Simulation summary

[MACE-MPA-0 (machine-learned potential)] rhombohedral SnGe₃Si₆ (R3m, no. 160), (0001) in-plane biaxial strain of +2.4%, no out-of-plane cell relaxation: strain-induced change in total energy = 13.40 meV per atom, mean biaxial stress (tension positive) = 3.755 GPa
[r2SCAN+D3(BJ)] monoclinic ZrTiTe₄ (P2/m, no. 10), +3.6% [010]/[100] shear strain: strain-induced change in total energy = 1.814 meV per atom, shear stress σs = 0.571 GPa
[vdW-DF-cx] RbBrF2 (R-3m), -2.25% biaxial strain in the (0001) plane, other dimensions held: strain-induced change in total energy = 4.083 meV per atom, mean biaxial stress (tension positive) = -1.187 GPa
[PET-OMat-S (machine-learned potential)] rhombohedral CdAlAsSe (R3m, no. 160), -2% (0001) biaxial strain: strain-induced change in total energy = 7.223 meV per atom, mean biaxial stress (tension positive) = -2.241 GPa
[PET-OMat-S (machine-learned potential)] monoclinic Ba₂BiSbO₆ (C2/m, no. 12), uniaxial ε_[100] = +3%, ε⊥ = 0: strain-induced change in total energy = 8.482 meV per atom, uniaxial stress (tension positive) = 5.386 GPa
[GGA-PBEsol] triclinic ScBi₂SbS₆ (P1, no. 1), [001] axis strained uniaxially by -2.4%: strain-induced change in total energy = 2.038 meV per atom, uniaxial stress (tension positive) = -1.033 GPa
[rVV10] tetragonal SnSi₇ (P4̄m2, no. 115), +1% (001) biaxial strain: strain-induced change in total energy = 1.897 meV per atom, mean biaxial stress (tension positive) = 1.389 GPa
[r2SCAN meta-GGA] Cu2ZnSiS4 (Pc), -1.5% biaxial strain in the (001) plane: strain-induced change in total energy = 4.061 meV per atom, mean biaxial stress (tension positive) = -2.432 GPa
[GGA-PBEsol] rhombohedral Ga₄Al₃PAs₆ (R3m, no. 160), uniaxial ε_[0001] = +3%, ε⊥ = 0: strain-induced change in total energy = 8.789 meV per atom, uniaxial stress (tension positive) = 4.106 GPa
[Tersoff (force field)] zinc blende beryllium oxide, +1.5% (001) biaxial strain: strain-induced change in total energy = 4.455 meV per atom, mean biaxial stress (tension positive) = 6.319 GPa
[PET-MAD-S 1.6 (machine-learned potential)] hexagonal ZnMoN₂ (P6₃mc, no. 186), +1% (101̄0) biaxial strain: strain-induced change in total energy = 3.569 meV per atom, mean biaxial stress (tension positive) = 5.555 GPa
[GGA-PBEsol] rhombohedral barium titanate, [112̄0] axis strained uniaxially by +1%: strain-induced change in total energy = 0.515 meV per atom, uniaxial stress (tension positive) = 1.529 GPa